{"formula": "orthorhombic HfO₂ (hafnium oxide)", "sg": "Pca2₁", "case": "Mg_Hf-Ta_Hf, charge -2, spin 1/2, about C1 symmetry, nucleus: Ta with 7 O at 1.94 to 2.40 Å, part of the defect and with the most spin", "xc": "HSE", "remark": "the electron may be partly the host's own", "site spin magnetisation (Voronoi-cell integration) [electrons]": 0.709, "s-orbital spin population in the atom's PAW sphere [electrons]": 0.099, "PAW-sphere p spin population of the atom [electrons]": 0.001, "integrated d spin density inside the atomic PAW sphere [electrons]": 0.699, "N_f↑ − N_f↓ in the atom's PAW sphere [electrons]": 0.001}
{"formula": "4H-silicon carbide", "case": "complex of a vanadium-on-silicon substitution and a carbon vacancy, 4H polytype, charge 0, spin 1/2, on the hexagonal site of C and the hexagonal site of Si, about Cs symmetry, nucleus: V with 3 C at 2.05 Å, part of the defect and with the most spin", "xc": "HSE", "site spin magnetisation (Voronoi-cell integration) [electrons]": 1.294, "s-orbital spin population in the atom's PAW sphere [electrons]": 0.012, "PAW-sphere p spin population of the atom [electrons]": 0.001, "integrated d spin density inside the atomic PAW sphere [electrons]": 1.246}